Simulation summary

## alpha-Bi<sub>2</sub>O<sub>2</sub>(SeO<sub>3</sub>)
an optimally tuned hybrid (PBE-based, with a spin-orbit correction) results
calculated E<sub>g</sub>,dir − E<sub>g</sub>,fund (OT hybrid functional): 0.09 eV

## BaSbF5 [Pbcm]
an optimally tuned hybrid (PBE-based, with a spin-orbit correction) results
calculated E<sub>g</sub>,dir − E<sub>g</sub>,fund (OT hybrid functional): 0.17 eV

## Zr<sub>3</sub>TiO<sub>8</sub> [I-42m]
an optimally tuned hybrid (PBE-based, with a spin-orbit correction) results
calculated E<sub>g</sub>,dir − E<sub>g</sub>,fund (OT hybrid functional): 0.07 eV

## Ba<sub>2</sub>Cu<sub>2</sub>ThS<sub>5</sub> [C2/m]
an optimally tuned hybrid (PBE-based, with a spin-orbit correction) results
calculated E<sub>g</sub>,dir − E<sub>g</sub>,fund (OT hybrid functional): 0.09 eV

## orthorhombic MgGeN2 [Pna21]
an optimally tuned hybrid (PBE-based, with a spin-orbit correction) results
calculated E<sub>g</sub>,dir − E<sub>g</sub>,fund (OT hybrid functional): 0.00 eV

## GeSiO<sub>4</sub> [P3<sub>1</sub>21]
an optimally tuned hybrid (PBE-based, with a spin-orbit correction) results
calculated E<sub>g</sub>,dir − E<sub>g</sub>,fund (OT hybrid functional): 0.11 eV

## Ca(SH)I [P6<sub>3</sub>mc]
an optimally tuned hybrid (PBE-based, with a spin-orbit correction) results
calculated E<sub>g</sub>,dir − E<sub>g</sub>,fund (OT hybrid functional): 0.42 eV

## LuInO<sub>3</sub> [R-3]
an optimally tuned hybrid (PBE-based, with a spin-orbit correction) results
calculated E<sub>g</sub>,dir − E<sub>g</sub>,fund (OT hybrid functional): 0.12 eV

## pyrochlore cadmium pyrotantalate
an optimally tuned hybrid (PBE-based, with a spin-orbit correction) results
calculated E<sub>g</sub>,dir − E<sub>g</sub>,fund (OT hybrid functional): 0.44 eV

## zirconium molybdate (ZrMo<sub>2</sub>O<sub>8</sub>) [P-31c]
an optimally tuned hybrid (PBE-based, with a spin-orbit correction) results
calculated E<sub>g</sub>,dir − E<sub>g</sub>,fund (OT hybrid functional): 0.07 eV

## HfSnO<sub>4</sub> [Cmmm]
an optimally tuned hybrid (PBE-based, with a spin-orbit correction) results
calculated E<sub>g</sub>,dir − E<sub>g</sub>,fund (OT hybrid functional): 0.00 eV

## germanium(IV) sulfide (GeS<sub>2</sub>) [P6<sub>3</sub>mc]
an optimally tuned hybrid (PBE-based, with a spin-orbit correction) results
calculated E<sub>g</sub>,dir − E<sub>g</sub>,fund (OT hybrid functional): 0.42 eV